Calculated properties

| Crystal | Symmetry | Case | Functional | Remark | Result |
|---|---|---|---|---|---|
| clean (110) surface of molybdenum | - | reaction MoCl5 → MoCl4* + Cl* at a full inhibitor layer of trimethoxy(phenyl)silane (bound by SiPh(OMe)3 → SiC9H13O3* + ½ H2; 1.3 per nm²), 1.54 nm² periodic slab, gas held at 10 Pa | transition-state theory on rev-vdW-DF2//r2SCAN+rVV10 | not checked against measurements; an upper limit; other bonds change too; with estimated vibrations | log10 of the net rate per site in s⁻¹ at 250 °C, ignoring competing reactions 4.1; log10 of the net rate per site in s⁻¹ at 400 °C, ignoring competing reactions 4.1; log10 of the net rate per site in s⁻¹ at 550 °C, ignoring competing reactions 4.0 |
| [Ru(H2O)6]³⁺ + C2H2N3⁻ ⇌ [Ru(C2H3N3)(OH)(H2O)4]²⁺ + H2O in water | - | ligand, in any protonation state: 1,2,4-triazole | ωB97M-V/SMD//B3LYP-D4 with 12 explicit outer waters | this method missed its lab check; the method's mean absolute error on like measurements is 1.8 log units | log10 of the stability constant at 25 °C 17.6; standard molar Gibbs energy of reaction at 25 °C -100.6 kJ/mol |
| CH3C(CH2)CH3(a) → CH3C(CH)CH3(a) + H(a) on the Ru(0001) facet | - | - | harmonic transition-state theory on RPBE//rev-vdW-DF2 | - | log10 of the rate constant of the forward reaction in s⁻¹ at 200 °C 11.3; log10 of the rate constant of the forward reaction in s⁻¹ at 300 °C 11.6; log10 of the rate constant of the forward reaction in s⁻¹ at 400 °C 11.8; log10 of the backward rate constant in site⁻¹ s⁻¹ at 300 °C and unit coverages 7.8; log10 γ at 300 °C, γ = reaction probability per gas-surface collision -4.6 |
| AgAuZn2 | Fm-3m | r2SCAN structure | LAK | - | v_F (Fermi-surface average) 15.1 ×10⁵ m/s |
| amorphous HfO2 with a surface OH density of 6.7 nm⁻² | - | N atom (bonded to 2 C and Si) of intact adsorbed SiH3(NiPr2), at a coverage of 0.84/nm² | r2SCAN+rVV10 | one small patch, and a learned potential made the glass | r(N-C) 1.47 Å; r(N-Si) 1.71 Å; vertical distance above the highest heavy atom of the adsorbate-free surface 0.4 Å |
| gaseous Ir(O)H | - | name: hydridooxoiridium | PBE0-D3(BJ)//ωB97X-D3(BJ) | not checked against measurements | vertical ionization potential 9.33 eV; adiabatic IP 9.30 eV; EA (vertical) 1.75 eV; EA_adiab 1.98 eV; VDE of the anion 2.18 eV |
| polar orthorhombic (Pca21) Hf0.5Zr0.5O2 with La on 6.25% of the cation sites and compensating vacancies on 1.56% of the O sites | - | film orientation (111), -2% biaxial strain, Hf15Zr15La2O63 simulation cell, one quasi-random structure | DFT (LDA) | not checked against measurements | one third of the trace of the static dielectric tensor at fixed strain 23.3; low-frequency dielectric constant along the growth direction at constant strain 24.5; average ion-clamped dielectric constant ε_∞ 5.30; static dielectric constant along the long a axis at fixed strain 20.5; static relative permittivity ε_r along the b axis at constant strain 24.0; static relative permittivity ε_r along the polar c-axis at constant strain 25.4 |
| gaseous Ta(NtBu)(NEtMe)2 | - | name: (tert-butylimido)bis(ethylmethylamido)tantalum | ωB97M-V without VV10//ωB97X-D3(BJ) | not checked against measurements | mean static electronic polarizability ⟨α⟩ 30.3 Å^3 |
| underdense amorphous InGaZnO4 of density 5.24 g/cm³ | - | In atom (with a share of the trapped electrons; neighbours O at 2.11, 2.15 and 2.18 Å; nearest metal Zn at 2.60 Å; 2.73 Å from the defect) at interstitial H (charge -1; as a hydroxyl; nearest metals Ga at 2.5 Å, Zn at 2.5 Å, In at 2.7 Å, Zn at 3.0 Å and In at 3.1 Å) | DFT (r2SCAN) | not checked against measurements; a learned potential made the glass; it may ionize in a larger cell; metals trap two of the electrons, and in HSE06 such forms are almost never as stable as charge +1; includes a lasting rearrangement of the glass; without the cell's charged background, about 0.2 eV higher per unit of positive charge; with the core hole its sign may differ | ΔE_B(In 1s, initial state) with respect to the pristine-film In average -0.07 eV; initial-state In 1s core-level binding energy shift relative to the same atom in the defect-free structure 0.04 eV |
| Si(111), with one H on each top Si atom, then modified (H replaced by Cl: 2.6 per nm²) | - | recoil ejection of SiCl from the surface, kick along the outward normal to the group SiCl as a whole, which has 3 Si-Si bonds to the surface and whose Si lies 2.08 Å below the highest atom, 1.15 nm² cell at 0 K, one trajectory after a recoil of 9.603 eV | r2SCAN molecular dynamics | - | potential energy gained by the system at time 9.69 fs 0.90 eV; potential energy gained by the system at time 20.19 fs 2.76 eV; potential energy gained by the system at time 33.98 fs 4.83 eV; potential energy gained by the system at time 49.37 fs 6.14 eV; potential energy gained by the system at time 69.17 fs 7.21 eV; potential energy gained by the system at time 93.37 fs 7.64 eV |
| amorphous SiBCN with 8 at.% H (Si28B24N54C8H10 model) | - | reaction B-C + H2 → B-H + H-C of one molecule with one B-C bond, at one 1.42 Å bond picked for a low product, with the attacked B bonded to 1 N and 1 C, and the leaving C to 1 B and 2 Si at angles of 117° and 125° to the bond | r2SCAN+rVV10 | the glass is a bond-switching model; other bonds change too; this glass's gap and easiest reactions may be those of defects; the attacked bond doesn't fully break | ΔZPE‡ relative to the separated gas molecule and glass host 0.11 eV; zero-point contribution to the energy of reaction (referenced to the isolated molecule and pristine glass) 0.30 eV |
| non-crystalline In–Ga–Zn oxide with [In]:[Ga]:[Zn] = 4:2:3 | - | O atom (bonded to 1 In, 2 Ga and 1 Zn; 2.84 Å from the defect) at an O vacancy holding two H (charge +2; as one H on metal and a hydroxyl; the missing O was bonded to 2 In and 2 Ga; nearest metals Ga at 1.8 Å, Ga at 2.2 Å, In at 2.4 Å, In at 2.5 Å and Zn at 3.5 Å) | DFT (r2SCAN) | not checked against measurements; a learned potential made the glass; without the cell's charged background, about 0.2 eV higher per unit of positive charge; with the core hole its sign may differ | ΔE_B(O 1s, initial state) with respect to the pristine-film O average 0.47 eV; initial-state O 1s core-level binding energy shift relative to the same atom in the defect-free structure 0.04 eV |